Calculated properties

r2SCAN run on Ga4SnO7 [Pmn21] finished: specific heat at constant volume at 298 K = 0.442 J/g·K
r²SCAN+rVV10 and r²SCAN run on palladium selenite (PdSeO3) [P21/m] finished: most intense Raman peak = 280 cm^-1, strongest Raman peak area as % of total spectral area = 29, Raman efficiency of the strongest peak = 1100 ×10⁻⁹ per cm per sr, differential Raman cross section per unit volume summed over all lines = 3900 ×10⁻⁹ per cm per sr, mean ε∞ = 4.82
r²SCAN+U run on MnHfO4 [P2/c], evaluated at temperature T = 600 K finished: 50% quantile of the κL-weighted phonon frequency distribution for a 100 nm grain size = 120 cm^-1, 90% quantile of the κL-weighted phonon frequency distribution for a 100 nm grain size = 504 cm^-1
r²SCAN+rVV10 run on CH6N2 [P21/c] finished: specific heat at constant volume at 298 K = 1.63 J/g·K
r2SCAN run on YVOSe2 [C2/m], evaluated at temperature T = 300 K finished: 50% quantile of the κL-weighted phonon frequency distribution for a 100 nm grain size = 74 cm^-1, 90% quantile of the κL-weighted phonon frequency distribution for a 100 nm grain size = 166 cm^-1
r²SCAN + spin-orbit coupling run on β-Ga2O3 [C2/m], electrons finished: thermopower at 600 K for a doping level of 1e+18 cm⁻³ = -412 μV K⁻¹, thermopower at 600 K for a doping level of 1e+19 cm⁻³ = -221 μV K⁻¹, thermopower at 600 K for a doping level of 1e+20 cm⁻³ = -74 μV K⁻¹
r2SCAN run on lambda-praseodymium borate finished: rms vibrational amplitude of praseodymium along a single axis at T = 298 K = 0.069 Å, rms vibrational amplitude of boron along a single axis at T = 298 K = 0.073 Å, rms vibrational amplitude of oxygen along a single axis at T = 298 K = 0.087 Å
HSE06 + spin-orbit coupling run on Ca3BiAs [Pmmn] finished: intrinsic Seebeck coefficient along the a axis at 600 K = -134 μV K⁻¹, intrinsic Seebeck coefficient along the a axis at 900 K = -104 μV K⁻¹, intrinsic Sbb(600 K) = 515 μV K⁻¹, intrinsic Sbb(900 K) = 352 μV K⁻¹, undoped c-axis Seebeck coefficient at 600 K = -977 μV K⁻¹, undoped c-axis Seebeck coefficient at 900 K = -723 μV K⁻¹
HSE06 + spin-orbit coupling run on Y6PdBr10 [P-1], holes finished: maximum PF/τ at 300 K = 7.1 ×10¹⁰ W/(m K² s), maximum PF/τ at 600 K = 12 ×10¹⁰ W/(m K² s), maximum PF/τ at 900 K = 12 ×10¹⁰ W/(m K² s)
HSE06 + spin-orbit coupling run on zinc gallium telluride (ZnGa2Te4) [P-42m] finished: Seebeck coefficient α at 600 K without doping = -413 μV K⁻¹, Seebeck coefficient α at 900 K without doping = -289 μV K⁻¹
r2SCAN run on ScInS2 [R3m] (remark: signs depend on the cell's orientation) finished: second harmonic generation (SHG) coefficient d33 = -64.8 pm/V, second harmonic generation (SHG) coefficient d22 = 22.8 pm/V, second harmonic generation (SHG) coefficient d31 = 10.5 pm/V
r²SCAN+U run on LiVP2O7 [P21] finished: energy above the convex hull = 0.0 meV atom⁻¹, density = 2.96 g/cm³
HSE06 + spin-orbit coupling run on AgInS2 [Pna21] finished: intrinsic Seebeck coefficient along the a axis at 900 K = -672 μV K⁻¹, intrinsic Sbb(900 K) = -723 μV K⁻¹, undoped c-axis Seebeck coefficient at 900 K = -720 μV K⁻¹
r²SCAN+U run on SrVMoO6 [P1], evaluated at temperature T = 600 K finished: κL along a in a single 100 nm grain = 2.1 W/(m·K), b-axis κph within one 100 nm crystallite = 2.0 W/(m·K), κL along c in a single 100 nm grain = 1.0 W/(m·K)
r2SCAN run on La2MnAgAs2O2 [P-4m2] finished: formation energy from the elements = -2.0 eV atom⁻¹
r2SCAN run on RbZr2(AsO4)3 [R-3c] finished: static εr = 11
r²SCAN + spin-orbit coupling run on anti-Ruddlesden-Popper Na4OI2, conduction electrons finished: thermopower at 600 K for a doping level of 1e+18 cm⁻³ = -428 μV K⁻¹, thermopower at 600 K for a doping level of 1e+19 cm⁻³ = -235 μV K⁻¹, thermopower at 600 K for a doping level of 1e+20 cm⁻³ = -83 μV K⁻¹
r2SCAN run on lanthanum disilicate (La2Si2O7) [P1], evaluated at temperature T = 600 K finished: frequency at 50% cumulative lattice thermal conductivity = 56 cm^-1, frequency at 90% cumulative lattice thermal conductivity = 356 cm^-1
r²SCAN+U run on Co3B7O13Cl [R3c] (remark: without LO-TO splitting) finished: highest-frequency Γ mode without LO–TO splitting = 1385 cm^-1
r2SCAN run on ZrCo2Si2 [I4/mmm] finished: per cent change in a-axis length for a unit-cell volume change of 1 per cent = 0.34, percentage change in lattice constant c for a volume change of 1% = 0.32
r2SCAN run on Ba2NiN2 [I4/mmm], evaluated at temperature T = 300 K finished: frequency at 50% cumulative lattice thermal conductivity = 48 cm^-1, frequency at 90% cumulative lattice thermal conductivity = 115 cm^-1
r²SCAN+rVV10 run on BaMg2Se3 [Immm], evaluated at temperature T = 600 K finished: force from third-order IFCs as % of that from second-order IFCs at classical thermal displacements = 29, four-phonon scattering as a percentage of all scattering of heat-carrying phonons = 23, percentage contribution of tunneling to thermal conductivity = 17
r2SCAN run on Mg2Te2O7 [Cm] finished: nearest-neighbour bond length d(Te–O) = 1.83 Å, nearest-neighbour bond length d(Mg–O) = 1.98 Å
r²SCAN+rVV10 and r²SCAN run on magnesium molybdate (MgMoO4) [C2/c] finished: Fröhlich α (electrons) = 3.70, Eb (electron polaron) = 280 meV, polaronic electron mass = 6.3 m₀, mean polar LO phonon energy = 72 meV
r²SCAN+rVV10 run on BaPdS2 [Cmcm], evaluated at temperature T = 600 K finished: median heat-carrier MFP = 3.5 nm, v_median of heat-carrying phonons = 2.0 km/s, thermal-conductivity-weighted median phonon lifetime = 2.0 ps
r2SCAN run on Ca2GaAlO5 [Ima2] finished: Ca phonon band center = 237 cm^-1, Ga phonon band center = 253 cm^-1, Al phonon band center = 394 cm^-1, O phonon band center = 443 cm^-1
HSE06 + spin-orbit coupling run on Ca4Al2Si2O11 [C2], conduction electrons finished: maximum PF/τ at 300 K = 2.8 ×10¹⁰ W/(m K² s), maximum PF/τ at 600 K = 7.8 ×10¹⁰ W/(m K² s), maximum PF/τ at 900 K = 15 ×10¹⁰ W/(m K² s)
r²SCAN+rVV10 run on GeP [R3m], at 600 K finished: frequency at 50% cumulative lattice thermal conductivity = 82 cm^-1, frequency at 90% cumulative lattice thermal conductivity = 143 cm^-1
r²SCAN+U run on La2FeSbO7 [Imma] finished: calculated energy band gap = 2.5 eV
r2SCAN run on UTiNb2O10 [Fddd] finished: average on-site IFC (U) = 681 N/m, average on-site IFC (Ti) = 302 N/m, average on-site IFC (Nb) = 580 N/m, average on-site IFC (O) = 230 N/m
r2SCAN run on Gd3Sb5O12 [I-43m] finished: Gd phonon band center = 131 cm^-1, Sb phonon band center = 167 cm^-1, O phonon band center = 400 cm^-1
r²SCAN+rVV10 run on MnSn4Te5 [I4] (remark: may be too low, without LO-TO splitting) finished: high-frequency edge of the phonon DOS = 144 cm^-1